* 4H-SiC (space group P63mc, #186), O dopant on a C site paired with a P dopant on a Si site (O_C–P_Si), most favourable atomic arrangement for each defect charge: HSE06 hybrid DFT (remark: not checked against measurements) transition level above the valence band top at a hydrostatic volume change of -1.5% (+2/+1) 0.920 eV, transition level above the valence band top at a hydrostatic volume change of +1.5% (+2/+1) 0.884 eV, transition level above the valence band top at -2% biaxial strain in the (001) plane (+2/+1) 0.854 eV, transition level above the valence band top at +2% biaxial strain in the (001) plane (+2/+1) 0.760 eV, transition level above the valence band top at -1% strain under uniaxial stress along [100] in the most favourable orientation (+2/+1) 0.823 eV, transition level above the valence band top at +1% strain under uniaxial stress along [100] in the most favourable orientation (+2/+1) 0.844 eV
* beta-Si3N4 (space group P63/m, #176), C dopant on a Si site paired with a Mg dopant on a Si site (C_Si–Mg_Si), charge 0, C1 symmetry, local vibrational mode: the highest of 4 found about its light atoms, mainly a stretch of N-C: r2SCAN meta-GGA (remark: further local modes may be missing) isotope shift of the harmonic wavenumber (¹³C in place of ¹²C at the defect's C) -32.8 cm-1, isotope shift of the harmonic wavenumber (¹⁵N in place of ¹⁴N at an N 1.32 Å from the defect's C) -17.2 cm-1
* NiAl (space group Pm-3m, #221), [010]-oriented step edge on the aluminum-terminated (100) face, unreconstructed single-layer step, vicinal (401) surface, terrace width 11.4 Å, most stable edge termination in PBEsol at mid-range chemical potentials, lowest-coordinated atom 8-fold Al, deficit of 0.5 Al atoms per period relative to bulk plus terraces: r²SCAN+rVV10 on rescaled PBEsol geometries (remark: this method missed its lab check) step formation energy per period (chemical potentials midway between the pure elements' limits) 50 meV, step formation energy per length (chemical potentials midway between the pure elements' limits) 17.5 meV/Å, step formation energy per period (Ni-rich, at pure Ni's chemical potential) -294 meV, step formation energy per period (Al-rich, at pure Al's chemical potential) 394 meV
* Si–Cl bond cleavage in SiCl(OH)2-Cl by HF in aqueous solution, 3 additional explicit water molecules, 1 M etchant, associative mechanism: r²SCAN-D4/SMD//B3LYP-D4 (remark: this method missed its lab check) Gibbs energy barrier at 25 °C (largest rise from the reactants or any minimum reached first) 41.2 kJ/mol, log10 of the Eyring rate per bond in s⁻¹ (25 °C, 1 mol/L of etchant) 5.6
* amorphous Al2O3 (7.2 F nm⁻²), reaction AlCl* + F* + HCl(g) → AlCl2* + HF(g) at a top Al atom (originally bonded to 2 O and 2 F), 1.11 nm^2 surface supercell: HSE06-D3(BJ)//r²SCAN+rVV10 (remark: not checked against measurements; a state may be metastable; one patch of a glass that a learned potential made; the surface is metastable, as it has a lower form) reaction energy of the ligand's uptake 0.22 eV
* a-InGaZnO4 (low density, 5.24 g/cc), O atom (bonded to 2 In and 1 Ga; 3.27 Å from the defect) at interstitial H (charge -1; as H on metal; nearest metals Zn at 1.7 Å, Zn at 1.8 Å, Ga at 3.3 Å, In at 3.5 Å and In at 3.6 Å): LAK on r²SCAN geometries (remark: such values missed their lab check; a learned potential made the glass; usually not the lowest form at this charge; includes a lasting rearrangement of the glass) quadrupole coupling C_Q of ¹⁷O 5.34 MHz
* the reaction CH2CCHCCH* → CH2CCHC* + CH* on Al-terminated θ-CuAl2(001): rev-vdW-DF2 (remark: this method missed its lab check) activation barrier from the adsorbed reactant 1.11 eV, energy of the transition state relative to the gas-phase reactant -2.32 eV
* reaction cyclo[CH(SiCl3)CHCHCHCH]* → cyclo[CH(SiCl2)CHCHCHCH]* + Cl* on Si-terminated hexagonal MoSi2(10-11): harmonic transition-state theory on r²SCAN+rVV10//rev-vdW-DF2 (remark: the same calculation in rev-vdW-DF2 missed its lab check on barriers; the barrier may be too low, as DFT didn't follow the whole path) log10 of the forward rate constant in s⁻¹ (200 °C) -3.5, log10 of the forward rate constant in s⁻¹ (300 °C) -0.6, log10 of the forward rate constant in s⁻¹ (400 °C) 1.4, log10 of the backward rate constant in s⁻¹ (300 °C, per site at unit coverages) -9.4, log10 of the reaction probability per collision from the gas (300 °C) -6.2